Calculated properties

Calculations on a neutral Sr vacancy in NaSrAs [No. 216] (vs. pure elements, 24 atoms/cell) with hybrid DFT (HSE06) (remark: doubtful: it includes the strain energy of another functional's geometry) yield a defect formation energy of 4.62 eV.

With PET-OMat-S (machine-learned potential), we obtain for the (110) surface of ScAg8 [I4/mmm] (6.1 Å film) a surface energy of 0.75 J/m².

With OFR2, we obtain for a neutral B interstitial defect in Ti₂Ni₃Cu₃ [No. 155] (32 atoms per supercell) a density of states within about 0.4 eV of the Fermi level of 0.453 states/eV per atom.

With hybrid DFT (HSE06), we obtain for In₄Ga₂N₃As₃ [No. 156] a density of states within about 0.4 eV of the Fermi level of 0.093 states/eV per atom.